Calculated properties

Calculations on Ba1 Sn1 Sr1 Te3 [C2] with PBEsol yield an energy of mixing from Ba2SnTe3 and Sr2SnTe3 in the C2/c structure of 9.843 meV/atom and a hole mass (harmonic mean over directions) of 0.532 m_e. With PBEsol, we obtain for Ba1 Sn2 Sr3 Te6 [P1] an energy of mixing from Ba2SnTe3 and Sr2SnTe3 in the C2/c structure of 5.037 meV/atom and a hole mass (harmonic mean over directions) of 0.672 m_e.